{"compound": "(11-20)-oriented ordered Hg0.5Zn0.5O surface", "space_group": "R-3m, no. 166", "system": "6.4 Å thick film", "method": "r²SCAN+D4", "γ_surf [J/m^2]": 0.63}
{"compound": "Ta3WMo", "space_group": "C2/m", "system": "(100) surface, 13.1 Å film", "method": "HSE", "remark": "doubtful: it includes the strain energy of another functional's geometry", "γ_surf [J/m^2]": 3.36}
{"compound": "(010)-oriented Be2MgS3 surface", "space_group": "Cc, no. 9", "system": "16.4 Å thick film", "method": "LAK", "remark": "doubtful: it includes the strain energy of another functional's geometry", "γ_surf [J/m^2]": 0.67}
{"compound": "(100)-oriented AlAgMg2S4 surface", "space_group": "I-42m, no. 121", "system": "5.7 Å thick film", "method": "HSE", "γ_surf [J/m^2]": 0.84}